First-principles data

GGA-PBEsol gives antiperovskite Mn3GaC [Pm-3m] (no spin) a lattice constant a of 3.736 Å, a density of 7.852 g/cm³ and a mean distance to the nearest neighbour of 2.023 Å. In experiments on Mn3GaC (cubic perovskite, Pm-3m), a = 3.898 Å (X-ray diffraction).